compound & space group & case & functional & largest screened d-shell local moment in the paramagnetic phase [μB] & largest instantaneous d-electron local moment [μB] & quasiparticle mass renormalization \\
\hline
Zr-Ru-In compound Zr$_{2}$RuIn & P4/mmm, no. 123 & on the lattice of Zr2FeIn & PBEsol+DMFT & 0.061 & 1.487 & 1.031 \\